Simulation summary

Task: estimate the ωB97M-V/SMD//B3LYP-D4 result for the aqueous hydrolysis of the germanium model compound Ge(OH)F$_2$-GeH$_3$ at the Ge-Ge bond (in neat water with 3 additional explicit waters, associative route) (remark: this method missed its lab check; the change with temperature is unreliable; ωB97M-V's barriers for Ge and SiGe are far above those from measured etch rates).
Answer: Gibbs energy barrier at 80 °C (largest rise from the reactants or any minimum reached first) 189.6 kJ/mol, log10 of the Eyring rate per bond in s⁻¹ (80 °C, in pure water) -15.2, Gibbs energy barrier at 160 °C (largest rise from the reactants or any minimum reached first) 203.8 kJ/mol and log10 of the Eyring rate per bond in s⁻¹ (160 °C, in pure water) -11.6

Task: estimate the ωB97M-V/SMD//B3LYP-D4 result for the aqueous cleavage of the Si-Ge bond of SiH2-Ge on an edge of a ten-atom cage cut from silicon and capped with H, as on a (100) face, with Si elsewhere (a cluster model of SiGe) by HF (with 3 extra explicit water molecules and 1 M etchant, via an associative route) (remark: this method missed its lab check; the change with temperature is unreliable; rough, as its top isn't a saddle; ωB97M-V's barriers for Ge and SiGe are far above those from measured etch rates).
Answer: Gibbs energy barrier at 80 °C (largest rise from the reactants or any minimum reached first) 104.4 kJ/mol and log10 of the Eyring rate per bond in s⁻¹ (80 °C, 1 mol/L of etchant) -2.6

Task: estimate the ωB97M-V/SMD//B3LYP-D4 result for wet-etch acid hydrolysis of the Si-C bond of SiF$_3$-CH$_2$Cl by H$_3$O⁺ in water (cluster model of a low-κ film as made or after plasma) (with 3 extra explicit water molecules and 1 M etchant, via an associative route) (remark: this method missed its lab check; the change with temperature is unreliable; probably too high, as the hydronium must stay beside the bond).
Answer: Gibbs energy barrier at 80 °C (largest rise from the reactants or any minimum reached first) 191.6 kJ/mol, log10 of the Eyring rate per bond in s⁻¹ (80 °C, 1 mol/L of etchant) -15.5, Gibbs energy barrier at 160 °C (largest rise from the reactants or any minimum reached first) 208.7 kJ/mol and log10 of the Eyring rate per bond in s⁻¹ (160 °C, 1 mol/L of etchant) -12.2

Task: estimate the ωB97M-V/SMD//B3LYP-D4 result for the Si–O bond-breaking reaction of the SiO$_2$ model cluster SiF$_3$-OSiH$_3$ with AcOH in water (with 3 extra explicit water molecules and 1 M etchant, via an associative route) (remark: this method missed its lab check; the change with temperature is unreliable).
Answer: Gibbs energy barrier at 80 °C (largest rise from the reactants or any minimum reached first) 60.8 kJ/mol and log10 of the Eyring rate per bond in s⁻¹ (80 °C, 1 mol/L of etchant) 3.9

Q: What does ωB97M-V/SMD//B3LYP-D4 give for the wet-etch step in which aqueous HF$_2$⁻ breaks the Si-O bond of the SiGe cluster model SiH(GeH$_3$)$_2$-OH (with 3 extra explicit water molecules and 1 M etchant, via an associative route) (remark: this method missed its lab check; the change with temperature is unreliable)?
A: The Gibbs energy barrier at 80 °C (largest rise from the reactants or any minimum reached first) is 63.2 kJ/mol and the log10 of the Eyring rate per bond in s⁻¹ (80 °C, 1 mol/L of etchant) is 3.5.

Task: estimate the ωB97M-V/SMD//B3LYP-D4 result for the solution-phase Si-Si bond oxidation of Si(SiH$_3$)F$_2$-SiH$_3$ (Si cluster model, oxidizer: H$_2$O$_2$, solvent: water) (with 2 extra water molecules treated explicitly, 1 mol L⁻¹ etchant, oxidation via a multistep mechanism) (remark: this method missed its lab check; the change with temperature is unreliable).
Answer: Gibbs energy barrier at 80 °C (largest rise from the reactants or any minimum reached first) 80.2 kJ/mol and log10 of the Eyring rate per bond in s⁻¹ (80 °C, 1 mol/L of etchant) 1.0